Computed values

PBE gives CdHgAsBr (space group R3m) a volume of 33.2 Å³ per atom.